Simulation summary

According to DFT-r2SCAN, a neutral Al vacancy (VAl) (13-fold site) in Ir3PtAl4 intermetallic (No. 123) (32-atom simulation cell) has a mean outward shift of the defect site's first shell of neighbours of -0.033 Å and a largest shift of a host atom of 0.123 Å.